Computed values

Compound; Symmetry; Case; Theory; Result
TiWTaC3; R3; -; PBEsol; "product of resistivity and electron mean free path in the ab plane 7.215 10⁻¹⁶ Ω m²; ρ_0λ along c 8.999 10⁻¹⁶ Ω m²; Poisson's ratio (Voigt–Reuss–Hill average) 0.304; polycrystalline longitudinal elastic wave velocity v_l 6.439 km/s; S-wave velocity of the polycrystalline material 3.419 km/s; Debye temperature derived from elastic moduli 516.6 K"
fcc silver; -; [111] axis strained uniaxially by +1.6%; v2-sregTM; "product of resistivity and electron mean free path in the ab plane 8.565 10⁻¹⁶ Ω m²; ρ_0λ along c 8.703 10⁻¹⁶ Ω m²"
GaAgHf; P-6m2; lattice fixed to that of HfAgSi; r2SCAN; "product of resistivity and electron mean free path in the ab plane 15.50 10⁻¹⁶ Ω m²; ρ_0λ along c 9.976 10⁻¹⁶ Ω m²"
Hf2BTe; R-3m; -; r2SCAN; "product of resistivity and electron mean free path in the ab plane 11.47 10⁻¹⁶ Ω m²; ρ_0λ along c 128.8 10⁻¹⁶ Ω m²"
ZnPdCaGe; R3m; -; r2SCAN; "product of resistivity and electron mean free path in the ab plane 13.49 10⁻¹⁶ Ω m²; ρ_0λ along c 17.49 10⁻¹⁶ Ω m²"
AuB; P-3m1; -; PBEsol; "product of resistivity and electron mean free path in the ab plane 7.471 10⁻¹⁶ Ω m²; ρ_0λ along c 8.681 10⁻¹⁶ Ω m²"
CuZnZr; P-6m2; lattice fixed to that of ZrAuCu; r2SCAN; "product of resistivity and electron mean free path in the ab plane 20.50 10⁻¹⁶ Ω m²; ρ_0λ along c 5.738 10⁻¹⁶ Ω m²"
barium pernitride; I4/mmm; -; r2SCAN; "product of resistivity and electron mean free path in the ab plane 15.25 10⁻¹⁶ Ω m²; ρ_0λ along c 7.294 10⁻¹⁶ Ω m²"
Pd2LaMgSi; I-4m2; -; PBEsol; "product of resistivity and electron mean free path in the ab plane 11.18 10⁻¹⁶ Ω m²; ρ_0λ along c 29.29 10⁻¹⁶ Ω m²; Poisson's ratio (Voigt–Reuss–Hill average) 0.450; polycrystalline longitudinal elastic wave velocity v_l 4.090 km/s; S-wave velocity of the polycrystalline material 1.231 km/s; Debye temperature derived from elastic moduli 155.6 K"
ZnAgZr4; P4/mmm; -; PBEsol; "product of resistivity and electron mean free path in the ab plane 12.71 10⁻¹⁶ Ω m²; ρ_0λ along c 17.68 10⁻¹⁶ Ω m²; Poisson's ratio (Voigt–Reuss–Hill average) 0.347; polycrystalline longitudinal elastic wave velocity v_l 4.644 km/s; S-wave velocity of the polycrystalline material 2.249 km/s; Debye temperature derived from elastic moduli 276.9 K"
Zn2LaBaGe2; P-3m1; -; PBEsol; "product of resistivity and electron mean free path in the ab plane 18.34 10⁻¹⁶ Ω m²; ρ_0λ along c 58.01 10⁻¹⁶ Ω m²; Poisson's ratio (Voigt–Reuss–Hill average) 0.222; polycrystalline longitudinal elastic wave velocity v_l 4.279 km/s; S-wave velocity of the polycrystalline material 2.558 km/s; Debye temperature derived from elastic moduli 290.5 K"
AgAuSr2; P4/mmm; -; r2SCAN; "product of resistivity and electron mean free path in the ab plane 11.91 10⁻¹⁶ Ω m²; ρ_0λ along c 12.29 10⁻¹⁶ Ω m²"
IrPtCu2; P4mm; on the lattice of IrNiCu2; PBEsol; "product of resistivity and electron mean free path in the ab plane 6.099 10⁻¹⁶ Ω m²; ρ_0λ along c 10.55 10⁻¹⁶ Ω m²"
Zr2N; P-3m1; -; r2SCAN; "product of resistivity and electron mean free path in the ab plane 11.24 10⁻¹⁶ Ω m²; ρ_0λ along c 10.13 10⁻¹⁶ Ω m²"
AlYPd2; P4/mmm; on the lattice of MgYPd2; r2SCAN; "product of resistivity and electron mean free path in the ab plane 10.43 10⁻¹⁶ Ω m²; ρ_0λ along c 10.18 10⁻¹⁶ Ω m²"
Ir2CaSiGe; I4mm; -; PBEsol; "product of resistivity and electron mean free path in the ab plane 20.72 10⁻¹⁶ Ω m²; ρ_0λ along c 13.85 10⁻¹⁶ Ω m²; Poisson's ratio (Voigt–Reuss–Hill average) 0.252; polycrystalline longitudinal elastic wave velocity v_l 5.013 km/s; S-wave velocity of the polycrystalline material 2.886 km/s; Debye temperature derived from elastic moduli 370.9 K"